- orthorhombic C2HfNb in Imma, #74: PBE ΔEf -0.8 eV/atom
- hexagonal CaPt5 in P6/mmm, #191, +1% (11-20) biaxial strain: r²SCAN mean density of states in a window of roughly ±0.2 eV centred on EF 0.555 states/eV per atom